Calculated properties

* Ru(CH$_3$)Cl(CO)$_3$(a) → RuCl(CO)$_3$(a) + CH$_3$(a), RuAl(110), Al/Ru termination: RPBE//rev-vdW-DF2 (remark: this method puts whole depositions too far uphill) reaction energy (each species adsorbed separately) 0.04 eV
* copper dialuminide (CuAl$_2$) [I4/mcm, No. 140], W dopant on an Al site, theta phase, supercell of 96 atoms when defect-free: DFT (r2SCAN) (remark: not checked against measurements) site preference energy (by which it's more stable than W on Cu's site, in the Al-rich limit) 0.20 eV
* bare Mo(110), band of the antisymmetric deformation of CH3 bonded to C (one mode per cell) at the reacting site before the step Et* → CH2=CH2* + H* (earlier: Et is adsorbed alone), 1.1 nm² cell: DFT-PBEsol (remark: not checked against measurements) infrared intensity (per cell, field normal to the surface) 0.0 km/mol
* amorphous In-Zn oxide (In:Zn = 5:1), O atom (neighbours Zn at 2.00 Å (which has 4 O), In at 2.11 Å (5 O), In at 2.19 Å (6 O), In at 2.41 Å (5 O); 3.24 Å from the defect) at an O vacancy (charge 0; the missing O was bonded to 3 In; nearest metals In at 1.7 Å, In at 1.8 Å, In at 2.1 Å, In at 3.5 Å and In at 3.8 Å): r²SCAN with half a core hole (remark: such values missed their lab check; a learned potential made the glass; it may ionize in a larger cell) shift of the onset of the O K-edge absorption (relative to the same atom without the defect) -0.07 eV, shift of the centroid of the O K-edge absorption (relative to the same atom without the defect) -0.04 eV